Calculated properties

1. CoPt5P (P4/mmm): r2SCAN calculated band gap 0.00 eV
2. ZrTi5Zn6 (Immm): r2SCAN volume 15.8 Å^3/atom
3. CsEuBr3 (Pnma), Eu-151 Moessbauer spectrometry: r2SCAN+rVV10 chemical isomer shift of europium with respect to EuF3 -13.6 mm/s, Eu quadrupole coupling constant -1.48 mm/s, electric field gradient Vzz at Eu -1.18 ×10²¹ V/m², (Vxx − Vyy)/Vzz at the Eu site 0.83
4. CaIrVO6 (C2/c): r2SCAN shifted to the HSE06 gap static refractive index n(0) 2.56, ε_inf 6.57, optical constant n at 589 nm 3.48, double refraction at long wavelengths 0.570, refractive-index anisotropy at 589 nm 1.422, direct absorption edge (α = 1 μm⁻¹) 2.07 eV